DFT results

| crystal | space group | system | theory | remark | conduction-band effective mass [m_0] |
|---|---|---|---|---|---|
| ordered Mg0.25Zn0.75S | Pmm2, #25 | - | GGA-PBE | - | 0.19 |
| ZnTlGaO4 | R3m, #160 | at 1.5 GPa | GGA-PBEsol | - | 0.13 |
| Li2VNbO6 | P4/m, #83 | - | r²SCAN | doubtful | 0.54 |
| PbFCl-type SrFCl | - | (001) in-plane biaxial strain of -1.2% | GGA-PBE | - | 0.46 |
| NaAlTe2 | I4/mcm | +3% uniaxial strain along [100] | PBE+D4 | - | 0.28 |
| TaMnCoAl | F-43m, #216 | - | rSCAN | - | 1.03 |
| HfGeSi2O8 | I-4m2 | +2% biaxial strain in the (110) plane | GGA-PBEsol | - | 0.35 |
| YScAl4N6 | Cm, #8 | (001) in-plane biaxial strain of -1.5% | r²SCAN | - | 0.46 |